DFT results

Task: estimate the HISS result for InLiCa10 (P-1, No. 2).
Answer: mean atomic volume 40.1 Å3/atom